formula & space group & case & method & result \\
\hline
Co$_{3}$Cu$_{2}$ intermetallic & Cm & neutral Co vacancy (V$_{Co}$) (site 5 of 6), periodic cell with 30 atoms & r2SCAN+rVV10 & density of states within about 0.4 eV of the Fermi energy 0.740 states/eV per atom; spin polarization near E$_{F}$ -62.67 %; total spin magnetic moment of the cell 31.83 μ_B; highest spin moment of any atom 1.980 μ_B \\
InGa2Al3As6 & R3 & P substituting for As (site 2 of 4), 1 in 24 & SG4 & substitutional energy -0.21 eV \\
zeta-Cu$_{10}$Sn$_{3}$ & P6$_{3}$/m & Sb-for-Sn substitution (Sb$_{Sn}$), sublattice concentration 1/6 & HSE06 & density of states within about 0.4 eV of the Fermi energy 0.174 states/eV per atom \\
hafnium silver sulfide HfAg$_{3}$S$_{4}$ & P-43m & neutral antisite Ag on the Hf sublattice (Ag$_{Hf}$), periodic cell with 32 atoms & r2SCAN+SOC & density of states within about 0.4 eV of the Fermi energy 0.675 states/eV per atom \\
niobium palladium arsenide Nb$_{5}$Pd$_{4}$As$_{4}$ & - & film, in (110) orientation,, approximately 7 Å thick, with Ni on the outermost Pd sites & r2SCAN & electron work function 4.18 eV \\
Ca$_{3}$PdAg$_{2}$ intermetallic & P4/mmm & neutral Ag vacancy (V$_{Ag}$), pure-element reservoirs, 24-atom supercell & BEEF-vdW & defect formation enthalpy ΔH$_{f}$ 0.85 eV \\
ordered CaIn$_{2.5}$Ga$_{0.5}$ & I4/mmm & Sn-for-In substitution (Sn$_{In}$) (next to 4 Ca, 2 Ga and 6 In), sublattice concentration 1/20 & r2SCAN & cell parameter a 6.506 Å; lattice constant c 9.394 Å; mean distance between the dopant and its 12 nearest neighbours 3.282 Å; relative change in volume per atom 0.209 % \\
Y4CS3 & I4/mmm & (100) surface, 10.8 Å film & r2SCAN & specific surface energy 0.70 J/m2 \\